Simulation summary

Within r2SCAN, La2RuAg (Amm2) is found to have an ε2^inter(3 eV) of 12 and an ε2^inter(5 eV) of 5.2.
Within r2SCAN, orthorhombic YB2C (Pbam, orthorhombic) is found to have an ε2^inter(0.5 eV) of 35, an ε2^inter(0.75 eV) of 16, an ε2^inter(1 eV) of 13, an ε2^inter(1.25 eV) of 13, an ε2^inter(1.5 eV) of 13 and an ε2^inter(2 eV) of 8.0.
tetragonal Sr2NiGa7 (P-4m2, tetragonal) was studied in r2SCAN, where its ε2^inter(0.5 eV) equals 56, its ε2^inter(0.75 eV) equals 33, its ε2^inter(1 eV) equals 22, its ε2^inter(1.25 eV) equals 17, its ε2^inter(1.5 eV) equals 16 and its ε2^inter(2 eV) equals 27.
monoclinic Ca3PdZn (P2_1/m, monoclinic) was studied in r2SCAN, where its ε2^inter(3 eV) equals 4.5 and its ε2^inter(5 eV) equals 3.5.
Within r2SCAN, tetragonal MgNi2Al3 (P4/mmm, tetragonal) is found to have an ε2^inter(0.5 eV) of 58, an ε2^inter(0.75 eV) of 32, an ε2^inter(1 eV) of 30, an ε2^inter(1.25 eV) of 26, an ε2^inter(1.5 eV) of 27 and an ε2^inter(2 eV) of 15.
rhombohedral Pd4PtSn10 (R-3m, rhombohedral) was studied in r2SCAN, where its ε2^inter(3 eV) equals 12 and its ε2^inter(5 eV) equals 6.9.
Within r²SCAN+rVV10, monoclinic GeIrSe4 (C2/m, monoclinic) is found to have an ε2^inter(3 eV) of 12 and an ε2^inter(5 eV) of 9.4.
B2 DyMg was studied in r2SCAN, where its ε2^inter(3 eV) equals 9.4 and its ε2^inter(5 eV) equals 4.4.
EuNiIO6 (P312) was studied in r2SCAN, where its ε2^inter(3 eV) equals 0.93 and its ε2^inter(5 eV) equals 2.6.
Within r2SCAN, monoclinic Hf2Zr2Ni2In5 (P2/m, monoclinic) is found to have an ε2^inter(3 eV) of 17 and an ε2^inter(5 eV) of 10.
Mo3S4 (R-3) was studied in r2SCAN, where its ε2^inter(3 eV) equals 12 and its ε2^inter(5 eV) equals 9.9.
Within r2SCAN, Nb5Rh4Pt (P4/mmm) is found to have an ε2^inter(3 eV) of 19 and an ε2^inter(5 eV) of 15.
monoclinic CaNi3P2 (C2/m, monoclinic) was studied in r2SCAN, where its ε2^inter(3 eV) equals 8.4 and its ε2^inter(5 eV) equals 6.9.
orthorhombic Pd3Se2 (Cmcm, orthorhombic) was studied in r2SCAN, where its ε2^inter(0.5 eV) equals 69, its ε2^inter(0.75 eV) equals 52, its ε2^inter(1 eV) equals 41, its ε2^inter(1.25 eV) equals 33, its ε2^inter(1.5 eV) equals 25 and its ε2^inter(2 eV) equals 11.
SrPtSi3 (I4mm) was studied in r2SCAN, where its ε2^inter(0.5 eV) equals 47, its ε2^inter(0.75 eV) equals 48, its ε2^inter(1 eV) equals 37, its ε2^inter(1.25 eV) equals 33, its ε2^inter(1.5 eV) equals 21 and its ε2^inter(2 eV) equals 11.
Within r2SCAN, Mg3Cu (Pnma) is found to have an ε2^inter(3 eV) of 4.1 and an ε2^inter(5 eV) of 1.5.